Calculated properties

ScInN2 (space group R3m), -1% biaxial strain in the (0001) plane by AM05 => calculated band gap 1.23 eV
LaPdTe (space group P$\bar{6}$m2) by GGA-PBEsol => bulk modulus 89 GPa